r2SCAN meta-GGA run on Ca1 Mg2 Mo1 O6 (space group R3), neutral O monovacancy (V_O), O-rich finished: defect formation energy = 4.68 eV
r2SCAN meta-GGA run on Ba4 Hf1 O12 Sc1 Ta2 (space group R-3m), neutral O monovacancy (V_O), O-rich finished: defect formation energy = 7.03 eV
DFT (PBEsol) run on Li3 O4 V1 (space group I-42m), neutral O monovacancy (v_O), O-rich finished: defect formation energy = 5.52 eV
r2SCAN meta-GGA run on TiSi2N4 (space group R-3m), neutral N vacancy, N-rich finished: defect formation energy = 3.23 eV
r²SCAN+rVV10 run on Ag1 As1 Br5 Ca2 Y1 (space group R-3m), neutral Br monovacancy (V_Br), Br-rich finished: defect formation energy = 4.13 eV
r2SCAN meta-GGA run on LaSiAsO6 (space group P312), neutral O vacancy, O-rich finished: defect formation energy = 4.16 eV
r²SCAN+U run on Ni37 O38 Pb1 (space group R-3), neutral Ni monovacancy (V_Ni), Ni-rich finished: defect formation energy = 0.74 eV
r2SCAN meta-GGA run on Zr15GeO32 (space group I-42m), neutral O vacancy, O-rich finished: defect formation energy = 4.20 eV
r²SCAN+rVV10 run on Bi2 S2 Se1 (space group R-3m), neutral Bi monovacancy (V_Bi), Bi-rich finished: defect formation energy = 3.04 eV
r2SCAN meta-GGA run on B5 I49 Nd6 Y6 (space group C2), neutral B monovacancy (V_B), B-rich finished: defect formation energy = 0.59 eV
r2SCAN meta-GGA run on Li1 Mo8 Ni7 O32 (space group P2), neutral O monovacancy (V_O), O-rich finished: defect formation energy = 0.51 eV
r2SCAN meta-GGA run on Hf1 Li2 N3 Sc1 (space group P2/m), neutral N monovacancy (V_N), N-rich finished: defect formation energy = 3.93 eV